{"compound": "isolated slab with 5 metal-atom layers built from bulk P42/nmc HfO2 in the (001) orientation", "system": "indexed on a 3.6 × 3.6 × 5.2 Å cell, bare", "method": "one-shot HSE06 on r2SCAN+rVV10 orbitals and geometries", "remark": "not checked against measurements", "ΔE_bulk of the parent phase relative to the m-phase (P21/c) [meV per cation]": 155.5}